Computed values

rhombohedral N1 Sc2 (space group No. 166)
functional: r2SCAN
magnetisation: 0.025 T
spin polarisation at Fermi level: -4 %